Simulation summary

When Sc3TeS2 (P-3m1) is calculated with rev-vdW-DF2, the volume is 22.2 Å³/atom.
We ran DFT-PBEsol on KNaBeGeF6 (R3) (remark: doubtful) and found that its hole mass (harmonic mean over directions) is 6.574 m_e.
When Na2MgZrSeS3 (Pm) is calculated with DFT-PBEsol, the bulk modulus is 50 GPa.
When BClBrI (P2_1/m) is calculated with HSE06+D3, the volume is 36.7 Å³/atom.
We ran SOGGA on CrB-type TaB (under biaxial strain of +1% in the (001) plane) and found that its density of states within about 0.2 eV of the Fermi level is 0.213 states/eV per atom, its mean Fermi velocity is 6.684 10⁵ m/s, its energy relative to the unstrained cell is 4.303 meV/atom and its mean in-plane stress, positive in tension is 6.215 GPa.
We ran WC on hexagonal Ni2In (P63/mmc) and found that its density of states within about 0.2 eV of the Fermi level is 0.682 states/eV per atom.
We ran DFT-PBEsol on Ag2CuNTe4 (P-42c) and found that its energy of formation is 0.33 eV/atom.
We ran DFT-PBEsol on BaSr3O3 (Imm2) (under biaxial strain of +1% in the (001) plane) (remark: doubtful: the gap is so narrow that the bands may be inverted) and found that its hole mass (harmonic mean over directions) is 0.449 m_e.